Simulation summary

[TM] tetragonal Pd6 Sb1 Ta1 (space group P4/mmm, No. 123): enthalpy of formation = -0.5 eV per atom